First-principles data

Compound & Space group & Case & Method & Remark & Result \\
\hline
HfNb2V3N6 & P3m1 & - & HSE06 & - & electronic DOS in a window of about ±0.4 eV centered on the Fermi energy 0.216 states/eV per atom \\
BaRh3Ge2 & Imma & neutral Ge vacancy, 36-atom cell & r2SCAN & - & electronic DOS in a window of about ±0.4 eV centered on the Fermi energy 0.426 states/eV per atom \\
Ni1 Sc1 Sn1 & Pnma & - & HSE12 & - & electronic DOS in a window of about ±0.4 eV centered on the Fermi energy 0.319 states/eV per atom \\
Co3 Cu5 Ni2 & P3m1 & - & HSE06 & doubtful: the cell isn't fully relaxed & electronic DOS in a window of about ±0.4 eV centered on the Fermi energy 0.372 states/eV per atom; spin polarization near E$_F$ -37.68 %; largest on-site spin moment 2.178 Bohr magnetons \\
Cu1 Hf1 In1 Pd1 & F-43m & $\mathrm{Au_{Pd}}$, 1 in 8 & rev-vdW-DF2 & - & electronic DOS in a window of about ±0.4 eV centered on the Fermi energy 0.365 states/eV per atom \\
Bi2 Cl1 O4 Yb1 & P4/mmm & neutral $\mathrm{v_{O}}$, 32-atom cell & PBEsol & doubtful: the average over energy may be far from the value at the Fermi level itself, and can even change the other way & electronic DOS in a window of about ±0.4 eV centered on the Fermi energy 0.444 states/eV per atom \\
Hf1 Mg3 Zr12 & P4/mmm & $\mathrm{Cu_{Mg}}$ (site 1 of 2), 1 in 6 & r2SCAN+SOC & - & electronic DOS in a window of about ±0.4 eV centered on the Fermi energy 1.062 states/eV per atom \\
Hf5 Nb1 Ru6 & Immm & neutral $\mathrm{v_{Ru}}$ (next to 6 Hf and 2 Nb), 24-atom cell & HSE06 & - & electronic DOS in a window of about ±0.4 eV centered on the Fermi energy 0.212 states/eV per atom \\
As1 Cu3 Te4 & Pmn2$_1$ & $\mathrm{Sb_{As}}$, 1 in 4 & HSE06 & - & electronic DOS in a window of about ±0.4 eV centered on the Fermi energy 0.129 states/eV per atom \\
Ba3ScTa2O9 & P-3m1 & neutral O interstitial, 30-atom cell & PBEsol & - & electronic DOS in a window of about ±0.4 eV centered on the Fermi energy 0.000 states/eV per atom \\
As2 Ga3 In1 N2 & Pm & neutral $\mathrm{As_{N}}$ (next to 3 Ga and 1 In), 32-atom cell & HISS & - & electronic DOS in a window of about ±0.4 eV centered on the Fermi energy 0.033 states/eV per atom \\
As2 Ni1 Sr1 V1 & I-4m2 & - & PBEsol & - & electronic DOS in a window of about ±0.4 eV centered on the Fermi energy 0.571 states/eV per atom; spin polarization near E$_F$ 38.22 %; largest on-site spin moment 1.041 Bohr magnetons \\
Al16 Ga2 Ir3 Rh15 & C2/m & close pair & r2SCAN & - & electronic DOS in a window of about ±0.4 eV centered on the Fermi energy 0.331 states/eV per atom; pair interaction energy (negative = attractive) 0.000 eV \\
Ge4P5N3 & R3 & - & PBEsol & - & electronic DOS in a window of about ±0.4 eV centered on the Fermi energy 0.216 states/eV per atom \\
Ni1 Ru3 & P-6m2 & - & r2SCAN+rVV10 & - & electronic DOS in a window of about ±0.4 eV centered on the Fermi energy 0.984 states/eV per atom \\
TaRu3 & Pm-3m & - & HSE06 & - & electronic DOS in a window of about ±0.4 eV centered on the Fermi energy 0.855 states/eV per atom \\
Al1 Co1 Fe1 & P3m1 & neutral $\mathrm{v_{Co}}$ (14-fold site), 36-atom cell & PBEsol & - & electronic DOS in a window of about ±0.4 eV centered on the Fermi energy 0.818 states/eV per atom; spin polarization near E$_F$ 2.34 %; total spin moment m$_s$ of the cell 24.79 Bohr magnetons; largest on-site spin moment 2.499 Bohr magnetons \\
Ni5GaSe8 & I-4m2 & - & AM05 & - & electronic DOS in a window of about ±0.4 eV centered on the Fermi energy 0.636 states/eV per atom \\
Gd1 In1 Ir1 & P31m & $\mathrm{Co_{Ir}}$ (next to 6 Gd and 3 In), 1 in 9 & PBEsol & - & electronic DOS in a window of about ±0.4 eV centered on the Fermi energy 0.738 states/eV per atom; spin polarization near E$_F$ -1.09 %; total spin moment m$_s$ of the cell 63.4 Bohr magnetons; largest on-site spin moment 6.998 Bohr magnetons \\
Al3 Ir1 & P6$_3$/mmc & $\mathrm{Pd_{Ir}}$, 12.5% Pd & v2-sregTM & - & electronic DOS in a window of about ±0.4 eV centered on the Fermi energy 0.248 states/eV per atom \\
Cu3Ag3Al2 & Pmm2 & - & LDA & - & electronic DOS in a window of about ±0.4 eV centered on the Fermi energy 0.294 states/eV per atom \\
Al6 Cu1 Ta1 & P4/mmm & - & HSE06 & - & electronic DOS in a window of about ±0.4 eV centered on the Fermi energy 0.425 states/eV per atom \\
Ba3GaO5 & I4/mcm & N substituting for O (14-fold site), 1 in 20 & PBEsol & - & electronic DOS in a window of about ±0.4 eV centered on the Fermi energy 0.896 states/eV per atom \\
Pt5 S3 Se6 Te1 & P3m1 & - & HSE06+D3(BJ) & - & electronic DOS in a window of about ±0.4 eV centered on the Fermi energy 0.186 states/eV per atom \\
As4 Co1 Fe1 & P2/m & - & HSE06 & - & electronic DOS in a window of about ±0.4 eV centered on the Fermi energy 0.087 states/eV per atom; spin polarization near E$_F$ 12.03 %; largest on-site spin moment 0.874 Bohr magnetons \\
Al3 Co1 Pd2 & P4/mmm & - & optB86b-vdW & - & electronic DOS in a window of about ±0.4 eV centered on the Fermi energy 0.424 states/eV per atom; spin polarization near E$_F$ 4.67 %; largest on-site spin moment 0.471 Bohr magnetons \\
Ge1 Sb2 Ti5 & C2/c & $\mathrm{In_{Ge}}$, 1 in 4 & SG4 & - & electronic DOS in a window of about ±0.4 eV centered on the Fermi energy 0.927 states/eV per atom \\
YScZn6 & P4/mmm & Ag substituting for Zn (next to 2 Sc, 2 Y and 10 Zn), 1 in 24 & r2SCAN+SOC & - & electronic DOS in a window of about ±0.4 eV centered on the Fermi energy 0.266 states/eV per atom \\
Fe1 Mn2 S4 & Cm & neutral $\mathrm{v_{S}}$ (site 3 of 3), 28-atom cell & HSE06 & - & electronic DOS in a window of about ±0.4 eV centered on the Fermi energy 0.182 states/eV per atom; spin polarization near E$_F$ 15.19 %; total spin moment m$_s$ of the cell 5.537 Bohr magnetons; largest on-site spin moment 4.246 Bohr magnetons \\
In1 Pt8 & I4/mmm & - & AM05 & - & electronic DOS in a window of about ±0.4 eV centered on the Fermi energy 1.005 states/eV per atom \\
BaNiGe & Pnma & Sb substituting for Ge, 1 in 8 & HISS & - & electronic DOS in a window of about ±0.4 eV centered on the Fermi energy 0.329 states/eV per atom \\
Mg1 Ni3 & P-4m2 & - & optB88-vdW & - & electronic DOS in a window of about ±0.4 eV centered on the Fermi energy 1.138 states/eV per atom \\